When Sb_2 on α-cristobalite SiO2(101) with 4.9 F/nm² (without surface reaction) is calculated with HSE06+D3(BJ)//r²SCAN+rVV10 (remark: the same calculation in r2SCAN+rVV10 missed its lab check), the energy of the heaped or upright form less the flat-lying form is 0.10 eV.
When a 2-atom Sn cluster on TiN(111) capped by 1 ML NH occupying the N sites of the following layer (without surface reaction) is calculated with PBEsol (remark: the same calculation in r2SCAN+rVV10 missed its lab check; an idealized termination), the energy of the heaped or upright form less the flat-lying form is 0.98 eV.
When a 2-atom Pt cluster on a free monolayer of MoS2, with one top S in 16 missing (unreacted with the surface) is calculated with r²SCAN+rVV10 (remark: this method missed its lab check; only one of the forms has an atom in the vacancy; a much lower form may have been missed; the flat form isn't level), the energy of the heaped or upright form less the flat-lying form is 3.30 eV.
When Sb_4/ML-WSe2 (ML = monolayer) (without surface reaction) is calculated with HSE06+D3(BJ)//r²SCAN+rVV10 (remark: the same calculation in r2SCAN+rVV10 missed its lab check), the energy of the heaped or upright form less the flat-lying form is -1.53 eV.
We ran HSE06+D3(BJ)//r²SCAN+rVV10 on Ag_6 supported on Si(100)(2×1)-H, two H per dimer (one on each dimer atom) (without surface reaction) (remark: the same calculation in r2SCAN+rVV10 missed its lab check; rests on an intact structure that is metastable against reacting with the surface; the flat form isn't level) and found that its energy of the heaped or upright form less the flat-lying form is -0.16 eV.